We ran r2SCAN with HSE06 band edges on a H_i center in corundum-type In2S3 (in the growth that favours it most) and found that its defect formation energy of the +1 charge state for EF at the valence band edge is -0.41 eV and its defect formation energy of the 0 charge state for EF at the valence band edge is 0.98 eV.

We ran r2SCAN+rVV10 on Ge3SeS2(100) [P2_1/m] (top layer Ge, then Se and GeS) and found that its γ_surf is 0.33 J/m^2.